gas-phase reaction SeHF → SeH + F | PBE0-D3(BJ) | Se-F bond length to the leaving ligand in the reactant: 1.753 Å | sum of Wiberg-Mayer bond orders to the leaving ligand: 0.76 | relaxed force constant of the breaking bond: 416 N/m | QTAIM charge of the leaving ligand in the reactant: -0.61 e | vertical bond dissociation energy, electronic energy only: 332 kJ/mol